First-principles data

1. H_i in amorphous InGaZnO₄ with a low mass density of 4.75 g/cm³, mean value over the sites: HISS (remark: a learned potential made the glass; not checked against measurements) lowest single-step proton hopping barrier between O atoms, charge state +1 0.85 eV
2. CH₃C(C)C on Ru(10-15): rev-vdW-DF2 (remark: this method missed its lab check) formation energy ΔE_f with respect to gaseous CH₄ and H₂ 3.38 eV
3. α-quartz SiO₂ in P3₂21, no. 154, interstitial N atom, charge -2, spin 1/2, about C1 symmetry, nucleus: Si with 4 O at 1.68 to 1.76 Å and 1 N at 1.73 Å, 1.73 Å from the atom with the most spin: r2SCAN on HSE06 geometries (remark: this charge is never the stable one) Voronoi spin population of the atom -0.002 electrons
4. monoclinic HfO₂, defect pair of Al on the Hf site and N on the O site, most stable geometry for each charge state: r2SCAN (remark: the pair may not be bound; not checked against measurements) relaxation volume (charge state -2, electron reservoir at the VBM) 0.8 Å³, defect relaxation volume in charge state -2 at E_F = E_CBM -0.9 Å³, strain derivative of the defect formation energy, dE_f/dε, for biaxial tension in the (001) plane, q = -2, E_F at the VBM 69 meV/%, strain sensitivity of the charged-state formation energy at the VBM, q = -2, uniaxial tensile stress along [100], signed per unit tensile strain -87 meV/%
5. CH₃C(CH₂)(CH₃)N* dissociation into CH₃C(CH₃)N* and CH₂* on Mo(321): rev-vdW-DF2 (remark: not checked against measurements) energy change of the surface reaction, each species adsorbed on its own 0.22 eV
6. β-Si₃N₄(0001) functionalized with NH₂ at 6.0/nm² and NH at 6.0/nm², band of the symmetric N-H stretch of weakly hydrogen-bonded NH2 bonded to Si (one mode per cell) at the reacting site after the step N-H* + SiMe3Cl → N-SiMe3* + HCl, cell covering 1.5 square nanometres: PBEsol (remark: not checked against measurements; the product may have lower forms) infrared intensity per cell for polarization perpendicular to the surface 0.2 km/mol